Simulation summary

LuInGa (P-6m2) was studied in PBEsol, where its N(E) within ~0.2 eV of EF equals 0.390 states/eV per atom, its mean magnitude of the group velocity on the Fermi surface equals 6.506 10⁵ m/s, its Voigt–Reuss–Hill shear modulus equals 36.75 GPa, its Hill Young's modulus EH equals 94.65 GPa, its Poisson's ratio (Hill) equals 0.288 and its polycrystalline longitudinal sound velocity equals 3.606 km/s.
Within AM05, NiAlGe (F-43m) (16 GPa) is found to have a N(E) within ~0.2 eV of EF of 0.309 states/eV per atom and a mean magnitude of the group velocity on the Fermi surface of 9.454 10⁵ m/s.